[PBE+D3(BJ)] trigonal In₂S₃ (P-3m1), +2% biaxial strain in the (0001) plane: theoretical smallest direct gap = 1.039 eV; vs experiment: unstrained In2S3 (β, I41/amd): smallest direct gap 2.03 eV (300 K, optical)
[r2SCAN] TiHfPb₂O₆ (Pmm2), +2.4% biaxial strain in the (100) plane, other dimensions held: theoretical band gap = 2.71 eV
[PET-OMat-S (machine-learned potential)] GaAgSeTe (P3m1), -0.8% uniaxial strain along [0001]: volume = 23.3 Å³ per atom
[LDA] Al₄NiPt₂Co (I4mm), +2% biaxial strain in the (001) plane: magnetic moment = 0.03 μB per atom
[PBE0@PBE] phenacite-type Ge₃N₄, +2% biaxial strain in the (0001) plane: theoretical band gap = 3.48 eV
[PBEsol] NbLi₃S₄ (P-43m), +2.25% biaxial strain in the (001) plane, other dimensions held (remark: doubtful): hole mass (harmonic mean over directions) = 2.056 m_e
[GW (G0W0 from PBE)] ordered In₀.₅Ga₀.₅S (R3m): theoretical smallest direct gap = 1.861 eV
[GFN1-xTB (tight binding)] Al₈GaInAs₁₀ (Cm): volume = 22.3 Å³ per atom
[r2SCAN] VMnLiF₆ (P321): largest spin moment on one atom = 4.630 μB
[PBEsol] Bi₂LiNaO₆ (Cmmm), on the lattice of NaLiNb2O6 (remark: doubtful: the gap is so narrow that the bands may be crossed or inverted): theoretical smallest direct gap = 0.479 eV
[WC] ZnMnTe₂ (R-3m), +2.4% uniaxial strain along [0001]: magnetic moment = 0.91 μB per atom
[PBEsol] HgKCl₃ (Pm-3m): density = 4.007 g/cm³, mean distance to the nearest neighbour = 2.834 Å, lattice constant a = 5.234 Å, mean distance from the Hg site to its 6 nearest neighbours = 2.617 Å